DFT results

Formula; Space group; System; Theory; Remark; Result
MgZnO2; Pmc21; interstitial Mo, an ordered alloy; r2SCAN meta-GGA; this charge state isn't settled; "d_NN(Mo–O) at q = +5 1.75 Å; d_NN(Mo–O) at q = +3 1.80 Å; d_NN(Mo–O) at q = +2 1.92 Å"
rhombohedral BaTiO3; R3m; interstitial Mo; HSE06 hybrid DFT; the guest may have taken a host atom's site; "d_NN(Mo–O) at q = +6 1.79 Å; d_NN(Mo–O) at q = +5 1.80 Å; d_NN(Mo–O) at q = +4 1.83 Å; d_NN(Mo–O) at q = +3 1.91 Å"
body-centered tetragonal NbO2; I41/a; Mo_i; HSE06 hybrid DFT; this charge state isn't settled; "d_NN(Mo–O) at q = +4 2.09 Å; d_NN(Mo–O) at q = +2 2.08 Å"